Q: What does transition-state theory on optB88-vdW//r²SCAN+rVV10 give for the reaction Hf(NMe2)4 → Hf(NMe2)3* + NMe2* (Hf(NMe2)4 = tetrakis(dimethylamido)hafnium) at a full inhibitor layer of acetic acid (bound by AcOH → C2H3O2* + ½ H2; 7.4 per nm²), less one molecule per cell, on bare tungsten(110) (surface cell area 1.48 nm², p = 10 Pa) (remark: not checked against measurements; from a constrained structure, not a true saddle; the final products' energy is unknown; the inhibitors move aside, over an unknown barrier; with estimated vibrations)?
A: The log10 of the net rate per site in s⁻¹, ignoring competing reactions (150 °C) is -47.6, the log10 of the net rate per site in s⁻¹, ignoring competing reactions (250 °C) is -39.9 and the log10 of the net rate per site in s⁻¹, ignoring competing reactions (350 °C) is -34.6.

Task: estimate the DFT-r2SCAN result for a Zn atom (bonded to 4 O; 3.19 Å from the defect) at interstitial H (charge -1; as a hydroxyl; nearest metals Zn at 2.3 Å, Zn at 2.4 Å, In at 2.7 Å, Zn at 2.7 Å and Zn at 2.8 Å) in indium zinc oxide (amorphous, 1 In per 3 Zn) (remark: such values missed their lab check; a learned potential made the glass; it may ionize in a larger cell; metals trap two of the electrons, and in HSE06 such forms are almost never as stable as charge +1).
Answer: quadrupole coupling C_Q of ⁶⁷Zn -24.6 MHz and field-gradient asymmetry η 0.61

Q: What does ωB97X-D3(BJ) give for gaseous HCOCl (name: formyl chloride)?
A: The C-O distance is 1.180 Å, the C-H distance is 1.097 Å, the C-Cl distance is 1.761 Å, the Cl-C-H angle is 110 degrees, the Cl-C-O angle is 123 degrees and the H-C-O angle is 126 degrees.

Task: estimate the ωB97X-D3(BJ) result for gaseous Ga(NCO)2⁻ (singlet, anion of: bis(isocyanato)gallium).
Answer: zero-point energy 0.684 eV, lowest harmonic wavenumber 32 cm-1 and highest harmonic wavenumber 2296 cm-1

Q: What does HSE06 on r²SCAN geometries give for an O atom (bonded to 1 In and 2 Zn at 1.86 to 2.12 Å) in low-density a-InGaZnO4 (ρ = 4.75 g/cm³) (quenched structure 1, no defects) (remark: such values missed their lab check; a learned potential made the glass)?
A: The quadrupole coupling C_Q of ¹⁷O is 6.07 MHz.

Task: estimate the harmonic transition-state theory on RPBE//rev-vdW-DF2 result for the fragmentation of surface-bound SiCl2N(C(CH3)(NCH(CH3)2))(CH(CH3)2) into the adsorbates N,N'-diisopropylacetamidinate and SiCl2 on the cobalt/silicon-terminated (100) face of CoSi (iPr-amd: N,N'-diisopropylacetamidinate).
Answer: log10 of the forward rate constant in s⁻¹ (200 °C) 12.2, log10 of the forward rate constant in s⁻¹ (300 °C) 12.4, log10 of the forward rate constant in s⁻¹ (400 °C) 12.5 and log10 of the backward rate constant in s⁻¹ (300 °C, per site at unit coverages) 7.1

Task: estimate the r²SCAN+rVV10 result for a Si atom (bonded to 4 I, and to O of the surface) of intact adsorbed SiI4 on non-crystalline Al2O3 carrying 7.2 OH per nm² of surface (at a coverage of 0.90/nm²) (remark: one small patch, and a learned potential made the glass; the surface is metastable, as it has a lower form; at best metastable, as a reacted form is lower).
Answer: shortest bond length Si-I 2.53 Å, longest bond length Si-I 2.58 Å, bond length Si-O (to the surface) 1.84 Å and height above the adsorbate-free surface's top heavy atom 1.2 Å

Task: estimate the RPBE//rev-vdW-DF2 result for N adatom layer on the (0001) face of cobalt (surface cell area 0.85 nm²) (remark: not checked against measurements).
Answer: mean formation energy per adsorbate (1.2 per nm², against N2(g)) 0.03 eV, mean formation energy per adsorbate (4.7 per nm², against N2(g)) 0.04 eV, mean formation energy per adsorbate (7.1 per nm², against N2(g)) 0.16 eV, mean formation energy per adsorbate (9.4 per nm², against N2(g)) 0.28 eV, mean formation energy per adsorbate (10.6 per nm², against N2(g)) 0.42 eV and mean formation energy per adsorbate (11.8 per nm², against N2(g)) 0.51 eV

Q: What does transition-state theory on r²SCAN+rVV10 give for the reaction O-[C4H12NSi]* + MoO2Cl2 → O-MoOCl2(O[C4H12NSi])* at a full inhibitor layer of bis(dimethylamino)dimethylsilane (bound by SiMe2(NMe2)2 + H* → SiC4H12N* + C2H7N; 3.1 per nm²) on amorphous Ta2O5 with 4.7 OH per nm² (1.27 nm² cell, gas at 10 Pa) (remark: not checked against measurements; one patch of a glass that a learned potential made; the slab has a lower form; with estimated vibrations)?
A: The log10 of the prefactor of the reaction from the adsorbed state in s⁻¹ (400 °C) is 13.2 and the log10 of the rate constant of the reaction from the adsorbed state in s⁻¹ (400 °C) is -3.5.

Task: estimate the rev-vdW-DF2//r²SCAN+rVV10 result for the reaction O-H* + SiMe3(NC4H8) → O-SiMe3* + pyrrolidine (first ligand exchange) on hydroxylated α-cristobalite SiO2(101) with 4.9 single silanols per nm² (1.63 nm² surface cell) (remark: not checked against measurements; the by-product is still bonded).
Answer: reaction energy (from the separated reactants to the adsorbed products, before desorption) -0.49 eV

Q: What does HSE06 (partly with r²SCAN force constants) + T-matrix and Boltzmann transport give for hafnium replacing gallium in beta-Ga2O3 (direction-averaged, octahedral Ga position, defect charge +1, N_defect = 1 x 10^20 cm^-3, carrier scattering of phonons omitted) (remark: the same calculation in r2SCAN missed its lab check on dopants that give free carriers; the defect's scattering is probably a little low; probably a little high, from the phonon mesh)?
A: The reduction of the lattice thermal conductivity at 300 K is 19 % and the added thermal resistivity at 300 K is 14 m K/kW.

Q: What does r²SCAN+rVV10 give for a free-standing (111) film of 5 cation layers cut from monoclinic (P21/c) HfO2 (with 1 × (3 O replaced by 2 N) on each face per 49 Å² cell) (remark: the same calculation in HSE06 missed its lab check; the k-mesh can miss a band edge)?
A: The ionisation energy (from the bulk band edge, mean of both faces) is 6.64 eV.

Q: What does rev-vdW-DF2 give for CH3CH2CH2CH3 adsorbed on the Al/Ni-terminated NiAl(110) surface (remark: this method missed its lab check on binding energies)?
A: The harmonic free energy of adsorption at 10 Pa (200 °C) is 0.76 eV, the harmonic free energy of adsorption at 10 Pa (300 °C) is 0.98 eV and the harmonic free energy of adsorption at 10 Pa (400 °C) is 1.20 eV.

Q: What does ωB97M-V without VV10//ωB97X-D3(BJ) give for gaseous Ta(NtBu)(NH2) (name: amido(tert-butylimido)tantalum) (remark: not checked against measurements)?
A: The mean static electronic polarizability is 21.5 Å³.

Task: estimate the transition-state theory with Eckart tunneling on PBE0-D3(BJ)//ωB97X-D3(BJ) result for the gas-phase ligand exchange TiI4 + SiH(CH3)3 → TiHI3 + SiI(CH3)3 (remark: not checked against measurements).
Answer: log10 of the rate constant in cm³ molecule⁻¹ s⁻¹ (100 °C, high-pressure limit) -25.5, log10 of the rate constant in cm³ molecule⁻¹ s⁻¹ (200 °C, high-pressure limit) -23.2, log10 of the rate constant in cm³ molecule⁻¹ s⁻¹ (300 °C, high-pressure limit) -21.7 and log10 of the rate constant in cm³ molecule⁻¹ s⁻¹ (400 °C, high-pressure limit) -20.6

Q: What does CCSD(T) with measured sublimation enthalpies give for the reaction 1/2 [RuCl2(CO)3]2(g) + HCHO(g) → Ru(s) + 4 CO(g) + 2 HCl(g)?
A: The reaction enthalpy at 298 K is 2.07 eV.